thermal ALD cycle [RhCl(CO)₂]2/purge/O₂/purge for Rh growth on Rh(100), doses: 10 Pa for 2 s then 100 Pa for 10 s, with 5 s purges
functional: a mean-field microkinetic model on optB88-vdW//rev-vdW-DF2 (worse than guessing on published processes)
remark: this model missed its lab check; the model has no sink for the precursor's carbon, so any that stays limits growth; no sign that the precursor is stable; saturation is unsure, as dense layers rebuild the surface
T_max of the ALD window (temperature scan from 50 to 400 °C): 225 °C

homogeneous gas reaction in which TiBr₄ and In(CH₃)₃ swap ligands to yield Ti(CH₃)Br₃ and In(CH₃)₂Br
functional: transition-state theory with Eckart tunneling on ωB97M-V//ωB97X-D3(BJ)
remark: not checked against measurements; part of the path wasn't followed, so the barrier may be higher
log10 of the ratio of reaction rate to collision rate at 100 °C in the high-pressure limit: -7.1
log10 of the ratio of reaction rate to collision rate at 200 °C in the high-pressure limit: -6.9
log10 of the ratio of reaction rate to collision rate at 300 °C in the high-pressure limit: -6.7
log10 of the ratio of reaction rate to collision rate at 400 °C in the high-pressure limit: -6.5

single quintuple layer of Al₂SeTe₂ in the α-In₂Se₃ type with Te-Al-Se-Al-Te atomic sheets from the bottom, polar starting point (bottom metal in tetrahedra, top metal in octahedra), relaxed
functional: r2SCAN+rVV10
remark: not checked against measurements
d(Al–Se) for 4-fold coordinated Al: 2.32 Å
d(Al–Te) for 4-fold coordinated Al: 2.64 Å
d(Al–Te) for 6-fold coordinated Al: 2.70 Å
d(Al–Se) for 6-fold coordinated Al: 2.77 Å

amorphous In-Ga-Zn oxide (In:Ga:Zn = 3:2:1), O atom (bonded to 3 In and 1 Zn; 3.58 Å from the defect) at an O vacancy (charge 0; the missing O was bonded to 1 In, 2 Ga and 1 Zn; nearest metals Ga at 1.8 Å, In at 1.8 Å, Zn at 2.5 Å, Ga at 2.5 Å and Ga at 3.5 Å)
functional: r²SCAN
remark: such values missed their lab check; a learned potential made the glass
nuclear quadrupole coupling constant C_Q of ¹⁷O: 2.30 MHz
electric-field-gradient (EFG) asymmetry η: 0.62

Si dangling bond back-bonded to three Si atoms near the Si₂N₂O/Si(001) interface, 1.0 Å into the Si from interface 2, total charge 0, reaction: Si• + H2O → Si-OH + H
functional: r2SCAN + transition-state theory with a kT/h prefactor
remark: one path at one site in one model; the bonds that change differ from those named; the released atom ends up bonded, not free; not checked against measurements
zero-point-corrected log10 of the reverse reaction rate in s⁻¹ at 125 °C: -1.4
zero-point-corrected log10 of the reverse reaction rate in s⁻¹ at 400 °C: 4.6

reaction Al(CH3CH(CH2)CH3)(EtCp)* → Al(CH3CH(CH2)CH3)* + (EtCp)* on Al-terminated Ni2Al3(10-11)
functional: harmonic transition-state theory on RPBE//rev-vdW-DF2
remark: no saddle, as the path falls straight to the products
log₁₀(k_−1/s⁻¹), reverse step, per site with θ = 1 for each reacting adsorbate, T = 300 °C: 4.1

reaction Si₂H₆* → SiH₃SiH₂* + H* on Si-terminated PtSi(011) (axes b < a < c) precovered with 6.3 Cl per nm², cell cross-section 1.58 nm^2
functional: harmonic transition-state theory on rev-vdW-DF2
remark: this method missed its lab check on clean surfaces' barriers
decadic logarithm of the forward rate coefficient in s⁻¹ at 200 °C: 6.0
decadic logarithm of the forward rate coefficient in s⁻¹ at 300 °C: 6.8
decadic logarithm of the forward rate coefficient in s⁻¹ at 400 °C: 7.4
log10(reaction probability per collision from the gas) at 300 °C, site blocking by the layer ignored: -6.5

bare (111)-oriented Ir, band of the Ir-C stretch of CH3 bonded to Ir (one mode per cell) at the reacting site after the step GaMe3 → GaMe2* + Me*, supercell cross-section 1.0 nm²
functional: PBEsol
remark: the product may have lower forms
average length of the stretching bonds: 2.110 Å

anatase titania in I4₁/amd, N_O-N_O complex, charge -1, spin 1/2, about C1 symmetry, nucleus: N with 3 Ti at 1.96 to 2.05 Å, part of the defect and with the most spin
functional: r2SCAN on HSE06 geometries
remark: this charge is never the stable one; in a test radical the isotropic part was over 25% off the all-electron value
isotropic ¹⁴N hfcc: 40.2 MHz
dipolar hyperfine coupling T of ¹⁴N (A∥ = A_iso + 2T): 32.9 MHz

InP (indium(III) phosphide), N_P-Vac_P complex, charge -1, atom: In with 1 N at 2.28 Å, 2 P at 2.63 to 2.76 Å and 1 In at 3.10 Å, 2.3 Å from the defect
functional: PBEsol ΔSCF on r2SCAN geometries
remark: such values missed their lab check, which had only other elements; one k-point can split like atoms by about 0.3 eV
In 3d core-level shift relative to the perfect crystal: -0.49 eV

amorphous In-Zn-O with In:Zn = 1:2, In atom (bonded to 5 O at 2.07 to 2.17 Å), quenched sample no. 3, free of defects
functional: LAK on r2SCAN geometries
remark: such values missed their lab check, which had only other elements; a learned potential made the glass
indium-115 quadrupolar coupling C_Q: 120 MHz

Zn substituting for Ni in amorphous Ni₅₀Ta₅₀, averaged over sites
functional: RPBE on r2SCAN geometries
remark: the same calculation in r2SCAN missed its lab check; a learned potential made the glass; only 2 sites gave a value; sites were chosen for an easy hop of the host's atom
ΔEa vs Ni self-diffusion, vacancy hop (barrier difference − binding): -0.01 eV

Si (elemental silicon), Ge_Si-S_Si complex, charge +1, spin 1/2, about C3v symmetry, nucleus: Ge with 3 Si at 2.36 Å, part of the defect and with the most spin
functional: HSE06
remark: the isotropic part lacks core polarization
a_iso(⁷³Ge): -51.3 MHz
⁷³Ge anisotropic hf coupling A_aniso (A∥ = A_iso + 2A_aniso): -18.4 MHz

amorphous Ga-Zn oxide (Ga:Zn = 1:1), O atom (bonded to 1 Ga and 2 Zn at 1.83 to 1.91 Å), defect-free, quenched sample 3
functional: LAK on r2SCAN geometries
remark: such values missed their lab check; a learned potential made the glass
nuclear quadrupole coupling constant C_Q of ¹⁷O: 5.67 MHz

reaction AlBrI₂* → AlBrI* + I* on Al-terminated D023-ZrAl₃(110)
functional: RPBE//rev-vdW-DF2
remark: this method puts whole depositions too far uphill
reaction energy with each species adsorbed separately: -0.28 eV

Si0.5Ge0.5(100)-(2×1), with one Cl on each dimer atom, etch step H(g) → H (on the site's own Ge), with the surface's Ge-Si and Ge-Cl parted, and Si-Cl formed (the first reaction of H• near the Ge-Si back bond of (*Si)GeCl3; once the site has reacted with 2 Cl2), at a site where one Ge atom starts bonded to Cl at 2.17, Cl at 2.17, Cl at 2.17, Si at 2.52 Å, 1.22 nm² cell
functional: r2SCAN+rVV10
remark: includes the strain of a crowded layer; one random arrangement of the alloy
r(Ge-H) at the TS, bond formed: 2.01 Å
minimum possible magnitude of the TS imaginary frequency: 304 cm-1